Calculated properties

With PET-OMat-S (machine-learned potential), we obtain for AsS in No. 186 (remark: doubtful: it includes the strain energy of another functional's geometry) a structural energy difference relative to the C2/c form of 474.0 meV per atom.